Calculated properties

LaCo2B2 in I4/mmm, r2SCAN structure by r²SCAN + Boltzmann transport with a constant relaxation time (remark: this method missed its lab check on Hall coefficients for a constant mean free path) => ordinary weak-field Hall coefficient at 295 K (negative if electron-like) (field along a) 0.102 ×10⁻¹⁰ m³/C, ordinary weak-field Hall coefficient at 295 K (negative if electron-like) (field along c) 4.34 ×10⁻¹⁰ m³/C, ordinary weak-field Hall coefficient at 295 K (negative if electron-like) (averaged over directions) 1.52 ×10⁻¹⁰ m³/C
rock-salt LuTe in Fm-3m, r2SCAN structure by HSE06 + Boltzmann transport with a constant mean free path (remark: the same calculation in r2SCAN missed its lab check; without dispersion, so weakly bound layers or chains may lie too far apart; the lattice has imaginary phonons at 295 K in one or more functionals) => ordinary weak-field Hall coefficient at 295 K (negative if electron-like) -2.61 ×10⁻¹⁰ m³/C